Relaxed structures from a DFT study of N on O's site near the interface of SiO2 on the polar faces of Al0.25Ga0.75N

They can include metastable forms and reference structures, such as a clean host or a free molecule. Learned potentials proposed many of the starting structures, and made any amorphous part.

A periodic cell (Al40Ga118H12N151O145Si66, net moment 1 μB), relaxed in HSE06:
532
Lattice="11.0371 11.4701 0 -11.9201 11.4701 0 0.8757 -0.6175 24.9292" pbc="T T T"
N -2.991 7.17 0.524
N -9.175 8.834 0.456
N 2.317 8.829 0.464
N -3.416 18.643 0.48
N -6.851 11.062 0.607
N 4.632 11.061 0.602
N -2.068 4.157 0.703
N 3.301 5.712 0.739
N 0.167 6.444 0.726
N -6.062 7.933 0.708
N 5.43 7.927 0.705
N -2.509 15.62 0.69
N 2.856 17.178 0.734
N -0.273 17.908 0.719
N -5.676 16.359 0.753
N 5.799 16.356 0.759
N -1.099 1.133 0.942
N 1.041 3.394 0.867
N -0.713 9.559 0.858
N -3.689 10.323 0.879
N 7.793 10.319 0.858
N -10.03 11.886 0.882
N 1.459 11.883 0.87
N -1.54 12.595 0.939
N -4.689 13.372 0.88
N 6.792 13.372 0.881
N 0.601 14.856 0.857
N -1.156 21.033 0.852
N -7.779 14.163 0.963
N 3.7 14.153 0.954
Ga -7.385 9.301 1.231
Ga 4.104 9.297 1.231
Ga -3.883 16.873 1.245
Ga -1.617 19.18 1.232
Ga -3.448 5.398 1.272
Ga 1.929 7.031 1.284
Ga -1.179 7.709 1.253
Ga -4.261 8.511 1.328
Ga 7.231 8.507 1.308
Al -10.417 10.064 1.287
Al 1.067 10.061 1.283
Ga -8.168 12.318 1.328
Ga 3.314 12.31 1.331
Ga -0.758 16.161 1.345
Ga 1.486 18.5 1.276
Ga -2.457 2.393 1.418
Ga 2.796 3.97 1.442
Ga -0.317 4.699 1.357
Al 5.027 6.169 1.388
Al 9.498 10.855 1.443
Ga -5.123 11.555 1.368
Ga 6.36 11.553 1.36
Ga -2.898 13.857 1.413
Ga 2.355 15.433 1.433
Al 4.581 17.638 1.386
Al 0.6 1.656 1.469
Al -1.981 10.849 1.454
Al 0.162 13.116 1.46
Ga -6.004 14.638 1.508
Ga 5.471 14.635 1.508
N -1.191 7.723 3.23
N -7.362 9.231 3.23
N 4.121 9.23 3.232
N 1.117 9.983 3.206
N -3.871 16.92 3.236
N -1.631 19.192 3.211
N 0.675 21.456 3.204
N 0.64 1.651 3.331
N -0.295 4.698 3.301
N -3.431 5.451 3.257
N 5.018 6.22 3.289
N 1.985 7.018 3.27
N -4.309 8.485 3.273
N 7.174 8.484 3.259
N -2.018 10.792 3.325
N 9.461 10.798 3.315
N -5.135 11.56 3.315
N 6.345 11.561 3.31
N -8.181 12.33 3.298
N 3.298 12.323 3.3
N 0.199 13.11 3.324
N -0.738 16.159 3.289
N 4.576 17.69 3.285
N 1.543 18.486 3.26
N 2.82 4.003 3.374
N -2.933 13.874 3.355
N 8.547 13.881 3.36
N -5.999 14.676 3.419
N 5.478 14.677 3.419
N 2.378 15.466 3.365
Ga -2.071 4.216 3.937
Al 3.272 5.755 3.92
Ga 0.18 6.487 3.893
Ga -2.952 7.225 3.906
Al -6.045 7.991 3.872
Al 5.438 7.991 3.869
Al 2.399 8.763 3.894
Ga -0.677 9.502 3.877
Ga -3.805 10.276 3.924
Ga 7.677 10.277 3.91
Ga -6.894 11.023 3.926
Ga 4.588 11.02 3.928
Ga -9.958 11.802 3.88
Ga 1.52 11.794 3.884
Ga -1.581 12.593 3.934
Ga 9.898 12.598 3.932
Ga 0.601 14.903 3.946
Ga -2.516 15.679 3.923
Al -5.585 16.447 3.917
Al 5.89 16.448 3.925
Al 2.832 17.22 3.909
Ga -0.263 17.951 3.871
Ga -3.39 18.69 3.886
Al 1.955 20.232 3.886
Ga -1.122 20.972 3.859
Ga 1.042 3.443 3.958
Ga -4.697 13.344 3.972
Ga 6.783 13.348 3.97
Ga -7.787 14.13 3.955
Ga 3.692 14.125 3.952
N 3.244 5.768 5.823
N -6.047 8.031 5.781
N 5.434 8.033 5.784
N 2.426 8.749 5.823
N -0.678 9.515 5.826
N -9.966 11.818 5.824
N 1.512 11.807 5.83
N -5.575 16.445 5.81
N 5.902 16.45 5.819
N 2.808 17.23 5.81
N -0.236 17.922 5.844
N -3.372 18.716 5.837
N 1.979 20.215 5.812
N -1.124 20.987 5.807
N 1.011 3.454 5.888
N -2.014 4.226 5.883
N 0.211 6.463 5.869
N -2.934 7.253 5.858
N -3.837 10.312 5.879
N 7.647 10.317 5.865
N -6.866 11.014 5.889
N 4.618 11.012 5.896
N -1.582 12.584 5.867
N 9.899 12.591 5.866
N -4.712 13.312 5.905
N 6.772 13.319 5.903
N -7.793 14.129 5.893
N 3.689 14.122 5.889
N 0.569 14.911 5.876
N -2.462 15.685 5.869
Al 1.949 7.002 6.446
Al -7.319 9.259 6.45
Ga 9.457 10.788 6.439
Ga 2.353 15.434 6.447
Al -0.719 16.167 6.445
Al 1.504 18.457 6.417
Ga -1.592 19.216 6.447
Ga 0.637 1.632 6.474
Ga 2.795 3.97 6.464
Al -0.273 4.712 6.47
Ga -3.381 5.471 6.521
Ga 5.029 6.245 6.487
Ga -1.154 7.749 6.478
Ga -4.287 8.511 6.499
Ga 7.206 8.513 6.471
Al 4.16 9.258 6.461
Ga 1.079 10.033 6.481
Ga -2.027 10.782 6.453
Al -5.138 11.56 6.483
Al 6.35 11.566 6.472
Ga -8.206 12.317 6.48
Ga 3.268 12.314 6.478
Ga 0.194 13.089 6.478
Ga -2.92 13.867 6.453
Ga 8.563 13.879 6.454
Ga -6.006 14.66 6.483
Ga 5.473 14.664 6.482
Ga -3.822 16.936 6.506
Ga 4.586 17.724 6.497
Ga 0.634 21.51 6.452
N -0.717 16.14 8.328
N 1.51 18.439 8.319
N 0.674 1.593 8.418
N 2.826 3.939 8.399
N -0.265 4.692 8.357
N 1.962 7.001 8.358
N -1.176 7.775 8.424
N 7.186 8.489 8.429
N -7.281 9.238 8.362
N 4.211 9.237 8.391
N -10.387 10.106 8.417
N -2.018 10.768 8.386
N 9.471 10.778 8.376
N -5.143 11.58 8.377
N 6.356 11.593 8.367
N -8.231 12.365 8.431
N 3.246 12.358 8.432
N 0.232 13.043 8.421
N -2.924 13.854 8.371
N 8.564 13.872 8.372
N -6.036 14.7 8.435
N 5.443 14.706 8.433
N 2.384 15.397 8.378
N -1.609 19.246 8.393
N -3.424 5.451 8.471
N 5.084 6.238 8.474
N -6.399 6.254 8.487
N -4.326 8.486 8.461
N 1.099 10.092 8.451
N -3.864 16.917 8.459
Al -7.788 14.157 8.932
Al 3.691 14.154 8.92
Ga -0.297 17.932 8.928
Ga 1.961 20.24 8.908
Ga 1.051 3.403 9.05
Ga -2.036 4.182 9.021
Ga 3.294 5.706 9.039
Ga 0.156 6.486 8.976
Ga 2.413 8.787 8.995
Ga -3.801 10.286 8.996
Ga 7.692 10.292 8.977
Ga -6.903 11.05 9.02
Ga 4.598 11.073 8.991
Ga -1.591 12.572 8.972
Ga 9.894 12.587 8.96
Ga -4.696 13.381 9.011
Ga 6.794 13.4 9.008
Ga 0.609 14.861 9.025
Ga -2.483 15.634 9.003
Ga 2.856 17.159 9.016
Ga -2.944 7.247 9.107
Al -6.037 8.013 9.146
Al 5.49 7.986 9.083
Ga -0.679 9.544 9.099
Al 1.535 11.836 9.084
Al -9.944 11.852 9.051
Al -5.58 16.42 9.121
Al 5.895 16.432 9.127
Ga -3.365 18.709 9.079
Ga -1.112 21.012 9.062
N 3.658 14.202 10.747
N -7.821 14.207 10.765
N 1.936 20.167 10.844
N -2.017 4.125 10.931
N 0.213 6.528 10.903
N -3.774 10.295 10.912
N 7.733 10.304 10.896
N -1.606 12.591 10.873
N 9.877 12.604 10.861
N -2.469 15.574 10.91
N -0.257 17.955 10.854
N 1.005 3.321 11.001
N 3.231 5.747 11.016
N -2.931 7.246 11.044
N 5.467 8.031 11.048
N 2.464 8.749 10.996
N -6.938 11.031 11.004
N 4.592 11.055 10.988
N -9.912 11.872 11.005
N 1.57 11.86 11.029
N -4.659 13.386 10.961
N 6.838 13.413 10.957
N 0.566 14.787 10.967
N 2.783 17.2 10.995
N -3.33 18.706 11.017
N -6.122 8.082 11.139
N -0.642 9.586 11.073
N -5.588 16.398 11.087
N 5.882 16.411 11.088
N -1.062 21.053 11.063
Al 1.461 18.43 11.154
Al 1.931 7.001 11.269
Al 4.182 9.307 11.428
Ga -0.257 4.702 11.539
Ga -2.035 10.834 11.534
Ga 9.473 10.843 11.498
Ga -5.116 11.582 11.503
Ga 6.41 11.613 11.501
Ga -8.1 12.483 11.509
Ga 3.375 12.484 11.503
Al -2.889 13.84 11.536
Al 8.605 13.858 11.547
Ga 5.384 14.562 11.542
Ga -0.706 16.142 11.509
Al 0.558 1.542 11.57
Ga 2.771 3.906 11.638
Ga 7.3 8.539 11.639
Al -7.519 9.342 11.642
Ga -10.277 10.062 11.572
Al 0.123 13.022 11.557
Ga -6.09 14.547 11.559
Ga 2.323 15.368 11.621
Ga -3.739 16.875 11.629
Ga -3.309 5.414 11.655
Ga -4.247 8.546 11.677
Ga 1.139 10.073 11.744
Ga -1.546 19.206 11.724
Ga 5.002 6.209 11.784
Ga -1.136 7.762 11.752
Ga 4.54 17.691 11.795
O -6.9 13.433 13.015
O 4.573 13.442 12.986
O -8.796 9.746 13.1
H 2.376 15.276 13.143
O 0.202 0.879 13.158
H 2.837 3.811 13.162
O -0.223 12.48 13.177
O -2.64 13.61 13.23
O 8.879 13.576 13.231
H -1.353 19.322 13.246
O -0.139 5.16 13.282
H -1.003 7.848 13.276
O -4.993 11.413 13.274
O 6.539 11.463 13.269
O -0.564 16.593 13.252
O -2.832 5.219 13.38
O -3.964 8.931 13.446
O 7.495 8.921 13.408
O -3.254 16.722 13.351
O 1.636 9.736 13.475
O 4.923 6.13 13.613
O 4.506 17.506 13.624
O -2.404 11.053 13.702
O 9.048 11.012 13.81
Si -1.645 12.569 13.938
Si -3.986 10.426 14.02
Si 7.451 10.399 14.027
Si 9.832 12.51 13.959
Si -1.45 5.233 14.2
Si -1.872 16.691 14.169
O 3.073 7.685 14.513
N 4.12 10.034 14.484
Si -6.775 13.73 14.626
Si 4.66 13.719 14.6
O 2.799 19.159 14.615
Si 2.582 9.229 14.661
Si -8.481 9.273 14.674
O -5.606 14.879 14.731
O 5.849 14.835 14.773
Si 4.018 6.406 14.918
O -7.084 10.018 14.91
Si 3.648 17.812 14.952
O -8.242 14.179 15.142
O 3.194 14.182 15.096
O -1.361 3.998 15.232
O 2.938 5.22 15.197
O -1.477 6.544 15.188
O -1.829 15.461 15.208
O 2.491 16.694 15.208
O -1.865 18.002 15.152
O -0.864 1.446 15.48
O 6.708 10.356 15.486
O -4.563 10.502 15.542
O 4.989 12.403 15.458
O -6.362 12.477 15.542
O -1.349 12.925 15.484
O 1.105 3.229 15.68
Si 5.151 10.816 15.678
O 0.635 14.716 15.695
Si 2.635 3.751 15.806
O -9.59 9.55 15.818
Si -6.114 10.914 15.841
Si 2.172 15.219 15.795
O -4.245 17.073 15.832
O -3.814 5.565 15.889
Si -0.457 2.939 16.009
Si -0.928 14.418 16.01
Si -4.886 15.569 16.02
O 1.873 9.394 16.092
Si 6.598 15.519 16.051
Si -3.036 18.125 16.239
O -6.506 6.544 16.338
Si -2.62 6.638 16.307
O 4.902 6.651 16.303
O 8.599 8.255 16.451
O -2.936 8.227 16.585
O -1.011 21.079 16.575
O -0.648 9.597 16.712
O -3.89 14.507 16.721
O 7.632 14.465 16.697
O 5.413 15.705 17.143
O -6.108 15.797 17.061
Si 0.5 20.84 17.139
O 4.629 10.464 17.173
Si 0.842 9.31 17.314
Si 9.453 9.374 17.265
O -6.584 10.562 17.337
O 2.895 3.815 17.375
Si -2.1 9.361 17.405
O 2.484 15.253 17.356
O 8.592 10.731 17.493
O -0.93 3.015 17.571
Si 5.476 5.81 17.61
O -1.402 14.523 17.567
O -2.957 10.715 17.668
Si 5.074 17.197 17.667
O -2.552 17.633 17.703
O -2.097 6.125 17.752
O 0.614 19.381 17.884
Si -2.494 2.926 18.043
O 0.91 7.851 18.044
Si -2.961 14.442 18.056
O -10.123 10.516 18.227
O 6.821 6.3 18.433
O 1.279 10.47 18.372
O -4.635 6.231 18.502
O 4.301 5.647 18.699
Si 4.788 10.921 18.729
Si 2.62 16.04 18.735
O 3.877 17.067 18.733
Si 3.069 4.592 18.755
Si 7.921 11.445 18.807
O 8.295 13.004 18.797
O -3.161 13.062 18.849
O -2.077 20.386 18.772
Si -3.128 5.721 18.932
O -1.683 8.918 18.912
Si -6.603 10.99 18.894
O 6.343 11.262 18.895
Si -3.597 17.256 18.881
Si -3.524 11.504 18.985
O 3.948 12.289 19.015
O -3.455 15.644 19.042
O 1.314 16.97 18.968
O -2.982 4.107 19.055
O 1.754 5.478 19.069
O -7.488 12.34 19.075
O -5.089 11.362 19.229
Si 0.882 18.504 19.25
Si 1.296 6.996 19.375
O 4.348 9.678 19.699
O 3.367 3.392 19.781
O -7.13 9.718 19.767
Si -10.319 11.068 19.754
O 2.88 14.833 19.764
Si 1.168 11.049 19.885
O 2.067 1.131 19.982
O 1.62 12.591 20.043
Si 3.111 13.259 20.035
O 2.11 19.227 20.008
O 2.534 7.761 20.071
Si 9.861 9.842 20.11
O 8.529 10.738 20.135
O 11.089 10.886 20.148
Si -8.371 13.287 20.063
O -3.104 17.975 20.236
O -0.425 18.364 20.218
O -2.646 6.425 20.299
Si -1.61 9.831 20.257
O -2.868 10.824 20.301
O 0.025 6.835 20.377
O -0.345 10.819 20.369
Si -8.291 9.068 20.7
Si 3.233 9.064 20.717
O -9.454 10.188 20.795
O 2.122 10.222 20.884
Si -1.818 18.6 21
Si -1.393 7.083 21.09
O -1.98 20.194 21.255
O -1.583 8.669 21.358
O 3.954 13.319 21.409
O -7.59 13.326 21.473
O -6.136 11.205 22.108
O 5.365 11.193 22.092
O -7.877 8.638 22.216
O 3.661 8.631 22.231
O -1.875 17.935 22.507
O -1.445 6.435 22.598
Si -6.68 12.625 22.587
Si 4.818 12.618 22.558
O 5.359 4.205 23.238
O -5.365 8.633 23.183
O 6.152 8.636 23.194
O 4.909 15.662 23.243
O -0.002 4.295 23.304
O 1.58 7.308 23.271
O 6 13.41 23.342
O -0.457 15.778 23.29
O 1.104 18.786 23.275
O -1.259 1.925 23.398
O -2.699 4.096 23.414
O 2.764 4.697 23.369
O -4.106 6.243 23.433
O 7.396 6.256 23.41
O -5.49 13.415 23.356
O -1.69 13.387 23.388
O -3.139 15.558 23.397
O 2.316 16.166 23.36
O 1.556 0.874 23.524
Ga -5.459 10.373 23.545
Ga 6.033 10.376 23.54
O 1.11 12.32 23.516
O 4.677 6.615 23.57
O -2.788 8.315 23.636
O 8.739 8.333 23.581
Si 2.736 8.364 23.559
O -1.147 10.326 23.648
O 10.348 10.346 23.64
O -3.714 10.896 23.604
O 7.776 10.908 23.593
O 4.222 18.081 23.565
Si 2.26 19.844 23.558
Ga 1.205 5.571 23.7
Si -2.556 6.73 23.727
O -9.446 9.866 23.693
O 2.057 9.851 23.696
O -7.79 12.139 23.742
O 3.687 12.147 23.699
Ga -4.901 15.182 23.728
Ga 6.574 15.179 23.73
Ga 0.759 17.04 23.694
Si -2.968 18.217 23.669
Si -1.263 3.467 23.816
Si -1.704 14.929 23.803
Ga -0.189 0.591 23.891
Si 4.212 5.077 23.868
Si -5.345 7.236 23.864
Si 6.153 7.233 23.862
Ga -0.634 12.042 23.886
Si 3.764 16.542 23.864
Si -2.617 9.844 24.041
Si 8.877 9.855 24.019
Si 2.3 11.409 24.038
Si -9.19 11.418 24.054
H 1.946 2.761 24.773
H 0.106 9.035 24.768
H -3.85 12.72 24.786
H 7.635 12.723 24.787
H 1.506 14.22 24.763
H -0.335 20.516 24.763
H -6.816 13.579 24.879
H 4.663 13.562 24.869
